CaGa4O7 (C2/c), +1.5% uniaxial strain along [010], other dimensions held by r2SCAN => electron band mass 0.36 mₑ
C40 TaSi2, +2% uniaxial strain along [11-20] by PBEsol => electronic density of states near the Fermi level (within about 0.2 eV) 0.359 states/eV per atom, energy relative to the unstrained structure 6.143 meV per atom, uniaxial stress σ (positive in tension) 6.770 GPa
GeCl3 (R-3), at 1 GPa by GW (G0W0@HSE06) => threshold energy for strong absorption (10 per micrometer) 6.895 eV, imaginary part of the refractive index at 589 nm 0.000
C26H8Cl2F14N2O4 (P-1) by HSE06+D3(BJ) => electron band mass 2.85 mₑ
VMn2Ge (P4/mmm), on the lattice of VMn2Si by LDA => net magnetization 0.17 Bohr magnetons per atom
Zr2FeIr2CoGa2 (P-4m2) by PBEsol+DMFT => maximum PM-phase persistent d-shell moment 0.640 Bohr magnetons, maximum equal-time d-shell moment 1.757 Bohr magnetons, quasi-particle mass in units of the bare band mass 1.923
zinc-blende SiSn, +1.5% biaxial strain in the (111) plane, other dimensions held by PBEsol => softest optical mode frequency at q = 0 (negative if unstable) 332.1 cm-1
MnZnGa4O8 (F-43m), +2% biaxial strain in the (111) plane by PBEsol+DMFT => maximum PM-phase persistent d-shell moment 4.840 Bohr magnetons, maximum equal-time d-shell moment 4.856 Bohr magnetons
MgAl2O4 spinel (Fd-3m) by r2SCAN => median optical transition energy E_med 13.90 eV
β-Mg2P2O7 (C2/m) by LDA => electron band mass 0.48 mₑ
chalcopyrite CuGaS2 (I-42d), -0.75% uniaxial strain along [100] by HSE06 => lattice constant c 10.55 Å, volumetric mass density 4.343 g cm⁻³, mean nearest-neighbour (NN) spacing 2.297 Å, shortest center-to-vertex distance in the Cu coordination polyhedron 2.322 Å, longest Cu–neighbour distance in the first coordination sphere 2.322 Å, avg. transverse strain ε_T 0.296 % [measured: unstrained CuGaS2 (chalcopyrite, I-42d): a = 5.35, c = 10.46 Å (298 K); unstrained CuGaS2 (gallite, I-42d): density = 4.35 g/cm³ (calculated from X-ray cell)]
Mn3FePdNi3 (P4mm) by PBEsol => formation energy from the elements 0.04 eV per atom
Ti6AlSn (Pmm2) by PET-OMAD-S (machine-learned potential) => formation energy from the elements -0.30 eV per atom
Pb2SnI6 (R-3m) by HLE17 => calculated direct gap E_g,dir 2.776 eV
Nb2MoWS10 (P-4m2) by PBEsol => cell volume per atom 24.3 Å³ per atom
Mn4Co5 (I4/mmm), +2.4% uniaxial strain along [100] by r2SCAN => cell volume per atom 12.3 Å³ per atom